- the gas-phase dissociative ionization e⁻ + HfEtCl3 → HfCl3 + C2H5⁺ + 2 e⁻: ωB97M-V//ωB97X-D3(BJ) (remark: not checked against measurements) thermochemical threshold at 0 K 11.19 eV
- amorphous multicomponent oxide with In, Ga and Zn cations in a mole ratio of 2:1:1, In atom (neighbours O at 2.12, 2.13, 2.21, 2.25, 2.25 and 2.35 Å; nearest metal Zn at 2.87 Å; 4.93 Å from the defect) at an O vacancy (charge +1; the missing O was bonded to 1 In, 1 Ga and 1 Zn; nearest metals Ga at 1.8 Å, In at 2.3 Å, Zn at 2.6 Å, Ga at 3.4 Å and Zn at 3.5 Å): r²SCAN (remark: not checked against measurements; a learned potential made the glass; it may ionize in a larger cell; this method's Ga and In couplings were 30 to 70% too small in two measured radicals; the isotropic part lacks core polarization; this form is never the stable one in HSE06) a_iso(¹¹⁵In) 128 MHz, ¹¹⁵In hyperfine coupling tensor principal component (smallest in magnitude) 125 MHz, principal value of A(¹¹⁵In) with the second-largest magnitude 125 MHz, A_max(¹¹⁵In) (hyperfine principal value of largest magnitude) 134 MHz
- gas-phase dissociative ionization e⁻ + TiCl2(NMe2)2 → TiCl(NMe2)2 + Cl⁺ + 2 e⁻: r2SCAN-D4//ωB97X-D3(BJ) (remark: not checked against measurements) thermochemical threshold at 0 K 17.77 eV
- gas-phase dissociative ionization e⁻ + GaMe2(O2CH) → GaMe2⁺ + O2CH + 2 e⁻: CCSD(T)//ωB97X-D3(BJ) (remark: not checked against measurements) thermochemical threshold at 0 K 11.24 eV
- the reaction SiH2I2* → SiH2I* + I* on Si-terminated MnP-type RhSi(011) (axes b < a < c): harmonic transition-state theory on optB88-vdW//rev-vdW-DF2 (remark: the same calculation in rev-vdW-DF2 missed its lab check on barriers; it probably has a faster way to split) log10 of the forward rate constant in s⁻¹ at 200 °C 7.6, log10 of the forward rate constant in s⁻¹ at 300 °C 8.6, log10 of the forward rate constant in s⁻¹ at 400 °C 9.2, common logarithm of the rate constant of the back reaction in s⁻¹ per site, at 300 °C and unit coverages -4.1, log10 γ at 300 °C, γ = reaction probability per gas-surface collision -1.3
- hydroxylated m-ZrO2(-111) surface (4.5 bridging OH/nm²), reaction [C5H7O2]* + MoO2Cl2 → Cl* + [C5H7O2]MoO2Cl* at a full inhibitor layer of acetylacetone (enol) (bound by Hacac + OH* → C5H7O2* + H2O; 3.0 per nm²), less one molecule per cell,, 10 Pa gas pressure, 1.33 nm² cell: transition-state theory on HSE06-D3(BJ)//r2SCAN+rVV10 (remark: not checked against measurements; the reference layer relaxed to a lower form; with estimated vibrations) log10 of the first-order rate constant for reaction of the adsorbed species, in s⁻¹, at 400 °C 3.9
- amorphous Si3N4 with surface densities of 4.3 NH2 and 4.3 NH per nm², MoO2Cl2 adsorbed on a full inhibitor layer of butylamine (bound by BuNH2 → C4H11N*; 1.7 per nm²), cell footprint 1.16 nm²: transition-state theory on HSE06-D3(BJ)//r2SCAN+rVV10 (remark: not checked against measurements; one patch of a glass that a learned potential made; the slab has a lower form; with estimated vibrations) Arrhenius E_a for molecular desorption at 400 °C 1.88 eV, log10[k_des,mol (s⁻¹)] at 250 °C -1.2, log10[k_des,mol (s⁻¹)] at 400 °C 2.9, log10[k_des,mol (s⁻¹)] at 550 °C 5.4
- gaseous SiH3(CH2tBu)⁺, doublet, cation of: (neopentyl)silane: ωB97X-D3(BJ) distance from central Si to ligand H 1.473 Å, distance from central Si to ligand C 2.050 Å, θ_min(C–Si–H) 100 deg, max. bond angle C-Si-H 105 deg, H–Si–H angle 115 deg
- CH3C(CH)CH* dissociation to CH3C(C)CH* + H* on the Al3Sc(111) surface exposing both Al and Sc: harmonic transition-state theory on optB88-vdW//rev-vdW-DF2 (remark: the same calculation in rev-vdW-DF2 missed its lab check on barriers) log10 of the forward rate constant in s⁻¹ at 200 °C -0.8, log10 of the forward rate constant in s⁻¹ at 300 °C 1.7, log10 of the forward rate constant in s⁻¹ at 400 °C 3.4, common logarithm of the rate constant of the back reaction in s⁻¹ per site, at 300 °C and unit coverages 4.5
- the gas-phase dissociative ionization e⁻ + NbFCl2 → NbCl2 + F⁺ + 2 e⁻: B2GP-PLYP-D3(BJ)//ωB97X-D3(BJ) (remark: not checked against measurements) thermochemical threshold at 0 K 23.18 eV
- V2P (space group #62), at the r2SCAN equilibrium geometry, lattice constants ordered b < a < c: r2SCAN + Boltzmann transport with a constant mean free path (remark: this method missed its lab check; the bands' parts of the mean Hall coefficient nearly cancel, so unequal scattering could change even its sign) ordinary Hall coefficient R_0 at 295 K in a weak field parallel to a (negative for electron-like carriers) -1.11 ×10⁻¹⁰ m³/C, ordinary R_H at 295 K (H ∥ b, low-field limit, negative if electron-like) -1.19 ×10⁻¹⁰ m³/C, ordinary part of the weak-field Hall coefficient at 295 K for H//c (R_H < 0 if electron-like) -1.21 ×10⁻¹⁰ m³/C, ordinary ⟨R_H⟩ (295 K, B → 0, orientation average) -1.17 ×10⁻¹⁰ m³/C
- Ti adatom on a freestanding GaSe monolayer: HSE (remark: the same atoms are lower as another defect; such sites, shapes and spins missed their lab check) nearest-neighbor Ti–Se distance in charge state -1 2.29 Å, Ti Bader charge, charge state -1 1.30 e
- substitutional Au on the Ta site in amorphous Ta36Si14N50, averaged over the different sites: r²SCAN (remark: not checked against measurements; a learned potential made the glass; the glass settled further at some sites; only 1 site gave a value) substitutional formation energy referenced to bulk Au and bulk Ta 2.77 eV
- Mo3Al (space group #223), aluminum-on-molybdenum-site plus molybdenum monovacancy pair: RPBE (remark: the same calculation in r2SCAN missed its lab check on diffusion in compounds) effective defect formation energy in the stoichiometric compound at 300 °C 3.55 eV
- the reaction Rh(cod)(Cp)* + H* → Rh(cod)* + CpH* on Rh(211), cod: 1,5-cyclooctadiene: harmonic transition-state theory on r2SCAN+rVV10//rev-vdW-DF2 (remark: the same calculation in rev-vdW-DF2 missed its lab check on barriers; the saddle is only one stage's, and another may be higher; a lower path, on which other bonds change too, may exist; DFT didn't follow the whole path; the slab's lower magnetic state isn't used) log10(k_f/s⁻¹) at 200 °C, per site at unit coverages 1.5, log10(k_f/s⁻¹) at 300 °C, per site at unit coverages 3.6, log10(k_f/s⁻¹) at 400 °C, per site at unit coverages 5.0, common logarithm of the rate constant of the back reaction in s⁻¹ per site, at 300 °C and unit coverages -6.7
- the gas-phase silylation ZnCl2 + SiHCl3 → Zn(SiCl3)Cl + HCl: ωB97M-V//ωB97X-D3(BJ) (remark: not checked against measurements) 298 K reaction enthalpy 88.8 kJ mol⁻¹, reaction Gibbs energy Δ_rG at 100 °C and 1 bar 89.9 kJ mol⁻¹, reaction Gibbs energy Δ_rG at 200 °C and 1 bar 90.7 kJ mol⁻¹, reaction Gibbs energy Δ_rG at 300 °C and 1 bar 91.5 kJ mol⁻¹, reaction Gibbs energy Δ_rG at 400 °C and 1 bar 92.3 kJ mol⁻¹
- Al3Li (space group Pm-3m), interstitial Al, Al-Al dumbbell on Al's site, oriented about ⟨001⟩: r2SCAN + dilute-defect thermodynamics with r2SCAN vibrations (remark: not checked against measurements) lg c_d at thermal equilibrium, 400 °C, stoichiometric material, c_d per lattice site -16.7, log10 of the equilibrium defect concentration per lattice site at 400 °C with 0.2 at.% excess Al -16.7, log10 of the equilibrium defect concentration per lattice site at 400 °C with 0.2 at.% excess Li -16.7
- reaction cyclo[CH2CHCHCHCHCH]* → C6H6* + H* on Si-terminated hexagonal MoSi2(10-11): harmonic transition-state theory on RPBE//rev-vdW-DF2 log10 of the forward rate constant in s⁻¹ at 200 °C 7.9, log10 of the forward rate constant in s⁻¹ at 300 °C 9.1, log10 of the forward rate constant in s⁻¹ at 400 °C 10.0, common logarithm of the rate constant of the back reaction in s⁻¹ per site, at 300 °C and unit coverages -1.7
- As–Ta pair (neutral atoms, isolated), head-on impact, CM-frame energies, lowest electronic state obtained: scalar-relativistic r2SCAN (remark: not checked against measurements; lacks spin-orbit coupling, which matters here) apsis of the collision at 1 eV 1.791 Å, apsis of the collision at 3 eV 1.732 Å, apsis of the collision at 10 eV 1.600 Å, apsis of the collision at 30 eV 1.397 Å, apsis of the collision at 100 eV 1.134 Å
- gas-phase reaction SiH2(NEt2)2 + HF → SiHF(NEt2)2 + H2: ωB97M-V//PBE0-D3(BJ) ΔH_298K for the reaction -150.4 kJ mol⁻¹, G(products) − G(reactants) at 298 K and 1 bar -141 kJ mol⁻¹, G(products) − G(reactants) at 500 K and 1 bar -135 kJ mol⁻¹, G(products) − G(reactants) at 700 K and 1 bar -130 kJ mol⁻¹
- Si(100)-2×1 with the dangling bond of every dimer atom saturated by one Cl, etch step (*Si)2(*SiCl)Si• + CF3I(g) → (*Si)2(*SiCl)SiI + CF3(g) (the dangling bond taking I from CF3I), computational cell spanning 1.18 nm² in the surface plane: HSE06-D3(BJ)//r2SCAN+rVV10 with a ωB97M-V cluster correction (remark: not checked against measurements) ΔE (separated reactants → separated products) -0.63 eV, ΔE_rxn from isolated reactants to adsorbed products (before desorption) -0.73 eV, desorption energy E_des of the volatile product 0.10 eV
- amorphous multicomponent oxide with In, Ga and Zn cations in a mole ratio of 4:1:1, In atom (bonded to 5 O; 3.50 Å from the defect) at an O vacancy holding one H (charge +1; as H on metal; the missing O was bonded to 4 In; nearest metals In at 2.0 Å, In at 2.1 Å, In at 2.2 Å, In at 2.8 Å and In at 3.7 Å): HSE06 on r2SCAN geometries (remark: such values missed their lab check, which had only other elements; a learned potential made the glass) ¹¹⁵In NQCC (C_Q) 166 MHz
- reaction Al(EtCp)I* → AlI* + (EtCp)* on Al/Ir-terminated IrAl(110): RPBE//rev-vdW-DF2 (remark: this method puts whole depositions too far uphill) ΔE_rxn (species adsorbed separately) -0.22 eV
- initially clean Cu(110) after adsorption of 1.4 H atoms per nm², reaction H(g) → H(surface), simulation cell with a 0.72 nm² cross-section parallel to the surface: RPBE//r2SCAN+rVV10 (remark: r2SCAN+rVV10 missed its lab check) mean ΔE_rxn from zero up to this coverage -2.27 eV
- perovskite SrTiO3, (111) film clamped to the lattice of SrMoO3, space group Cc, pseudocubic axes a ≤ b ≤ c, single domain at 0 K and fixed strain: r2SCAN+rVV10 with PBEsol's Born charges and ε∞ (remark: this method missed its lab check; functionals give different space groups; seems to include a switch that may be irreversible; the cell is polar, so this may be a frozen ferroelectric's response; omits the quantum motion that keeps real SrTiO3 non-polar) large-signal ε_r (E ⊥ film plane, ±1 MV/cm) 359, induced out-of-plane polarisation at a field of 1 MV/cm, in the stiffer sense 25.27 μC cm⁻², capacitive energy density at 1 MV/cm (E ⊥ film plane, stiffer bias direction) 11.58 J/cm³
- Y:ZrO2 in the antipolar Pbca phase, 6.25 cation% Y, with compensating V_O on 1.56% of O sites, epitaxial constraint: polar phase (001), biaxial strain -1%, orientation of lowest energy for this phase, 1 SQS, Zr30Y2O63: GGA-PBEsol (remark: not checked against measurements) calculated E_gap (counting any defect levels) 3.42 eV
- SiH4* → SiH3* + H* on Mo(110) already carrying 8.9 × 10¹⁴ Cl adatoms/cm², 1.12 nm² of surface per periodic cell: RPBE//rev-vdW-DF2 (remark: not checked against measurements; an adsorbed state may be short-lived; it may split as it lands; the layer rearranges into a higher form than its reference, and a lower one may exist) ΔE_rxn (species adsorbed separately) 1.11 eV
- the aqueous half-reaction [Co(OH)(H2O)5]²⁺ + e⁻ ⇌ [Co(OH)(H2O)5]⁺: r2SCAN-D4/SMD//B3LYP-D4 with no outer waters and a literature proton hydration energy (remark: the same calculation in ωB97M-V/SMD missed its lab check; the method's mean absolute error on like measurements is 0.26 V) standard electrode potential relative to the standard hydrogen electrode (SHE) 1.17 V
- gaseous WH2F4, name: tetrafluorodihydridotungsten: ωB97X-D3(BJ) zero point energy (ZPE) 0.708 eV, lowest harmonic wavenumber ν̃_min 91 1/cm, highest harmonic frequency 2183 1/cm
- NH2 on H-covered Ru(0001) (θ_H = 1 ML, fcc hollows), coverage 0.99 per nm², reacted: NH3 (with H from the surface, on Ru): rev-vdW-DF2 (remark: not checked against measurements; other products may be lower) energy of reactive adsorption from the gas phase, negative for exothermic adsorption -2.78 eV
- amorphous In-Ga-Zn oxide (In:Ga:Zn = 10:1:1), O atom (neighbours In at 2.11 Å (which has 6 O), In at 2.12 Å (6 O), In at 2.14 Å (5 O), In at 2.32 Å (6 O); 3.54 Å from the defect) at an O vacancy (charge +2; the missing O was bonded to 3 In; nearest metals In at 1.9 Å, In at 2.2 Å, In at 2.6 Å, In at 3.5 Å and In at 3.7 Å): LAK with a full core hole on r2SCAN geometries (remark: such values missed their lab check; a learned potential made the glass; the structure isn't a minimum in HSE06; includes a lasting rearrangement of the glass) O K-edge absorption onset shift relative to the same atom without the defect 0.07 eV, O K-edge XAS centroid shift vs. the same atom in the defect-free structure -0.22 eV
- gas-phase oxidative addition Rh(C2H4)(acac) + H2O → RhH(C2H4)(acac)(OH), acac: acetylacetonate: ωB97M-V//ωB97X-D3(BJ) (remark: this method missed its lab check on activation energies) activation enthalpy at 298 K relative to the separated reactants on the singlet surface 15.3 kJ mol⁻¹